Calculated properties

Bi2(SO4)3 (space group No. 148) | r2SCAN | E_f -1.4 eV/atom; vs expt.: Bi2(SO4)3 (phase not stated): formation enthalpy -607.1 kcal/mol (298 K)